DFT results

Formula, System, Theory, Remark, Quadrupole coupling C_Q of ¹¹⁵In [MHz]
reduced-density amorphous InGaZnO4 (ρ = 5.53 g cm⁻³), "In atom (bonded to 6 O; 3.59 Å from the defect) at an O vacancy holding one H (charge -1; as H on metal; the missing O was bonded to 3 In and 1 Ga; nearest metals Zn at 1.4 Å, In at 1.8 Å, In at 2.3 Å, Ga at 3.0 Å and Ga at 3.5 Å)", LAK on r2SCAN geometries, "such values missed their lab check, which had only other elements; a learned potential made the glass; metals trap two of the electrons, and in HSE06 such forms are almost never as stable as charge +1; includes a lasting rearrangement of the glass", -123